{"formula": "SiGe", "sg": "R-3m", "case": "(11-20) surface, 4.0 Å film, hydrogen-capped", "xc": "GGA-PBE", "film thickness t between the outermost non-hydrogen atom centers [Å]": 1.957, "d_min (non-H atoms only) [Å]": 2.351}
{"formula": "GeSi5 (010) surface", "sg": "Imm2, orthorhombic", "case": "H-capped slab of thickness 11.6 Å", "xc": "GGA-PBEsol", "film thickness t between the outermost non-hydrogen atom centers [Å]": 9.677, "d_min (non-H atoms only) [Å]": 2.346}
{"formula": "SnSi2Ge3 (11-20) surface", "sg": "P3m1, trigonal", "case": "H-capped slab of thickness 4.1 Å", "xc": "GGA-PBE", "film thickness t between the outermost non-hydrogen atom centers [Å]": 2.218, "d_min (non-H atoms only) [Å]": 2.407}
{"formula": "SnGe", "sg": "P63mc", "case": "(10-10) surface, 11.1 Å film, hydrogen-capped", "xc": "LDA", "film thickness t between the outermost non-hydrogen atom centers [Å]": 8.529, "d_min (non-H atoms only) [Å]": 2.598}
{"formula": "diamond cubic Si (001) surface", "sg": "Fd-3m, cubic", "case": "H-capped slab of thickness 4.1 Å", "xc": "GGA-PBEsol", "film thickness t between the outermost non-hydrogen atom centers [Å]": 2.664, "d_min (non-H atoms only) [Å]": 2.337}
{"formula": "SnSi2 (100) surface", "sg": "I41/amd, tetragonal", "case": "H-capped slab of thickness 6.1 Å", "xc": "GGA-PBEsol", "film thickness t between the outermost non-hydrogen atom centers [Å]": 4.217, "d_min (non-H atoms only) [Å]": 2.333}
{"formula": "Ge3Si (10-11) surface", "sg": "R-3m, rhombohedral", "case": "H-capped slab of thickness 3.4 Å", "xc": "GGA-PBEsol", "film thickness t between the outermost non-hydrogen atom centers [Å]": 2.722, "d_min (non-H atoms only) [Å]": 2.363}
{"formula": "Si5C (100) surface", "sg": "I-4m2, tetragonal", "case": "H-capped slab of thickness 5.3 Å", "xc": "GGA-PBEsol", "film thickness t between the outermost non-hydrogen atom centers [Å]": 3.853, "d_min (non-H atoms only) [Å]": 1.897}
{"formula": "2H-Ge (11-20) surface", "case": "H-capped slab of thickness 4.0 Å", "xc": "GGA-PBEsol", "film thickness t between the outermost non-hydrogen atom centers [Å]": 1.929, "d_min (non-H atoms only) [Å]": 2.426}
{"formula": "SnSiGe (010) surface", "sg": "Cm, monoclinic", "case": "H-capped slab of thickness 6.3 Å", "xc": "GGA-PBE", "film thickness t between the outermost non-hydrogen atom centers [Å]": 4.219, "d_min (non-H atoms only) [Å]": 2.409}
{"formula": "Ge4Si (001) surface", "sg": "C2/m, monoclinic", "case": "H-capped slab of thickness 11.0 Å", "xc": "GGA-PBE", "film thickness t between the outermost non-hydrogen atom centers [Å]": 10.24, "d_min (non-H atoms only) [Å]": 2.408}
{"formula": "SnSiGe2 (11-20) surface", "sg": "P3m1, trigonal", "case": "H-capped slab of thickness 4.1 Å", "xc": "GGA-PBEsol", "film thickness t between the outermost non-hydrogen atom centers [Å]": 2.096, "d_min (non-H atoms only) [Å]": 2.394}